DFT results

- Mg2SnGeP4 [I-4]: r2SCAN meta-GGA magnetic moment per atom 0.00 Bohr magnetons per atom
- AgTe [Pbca]: r2SCAN+rVV10 magnetic moment per atom 0.00 Bohr magnetons per atom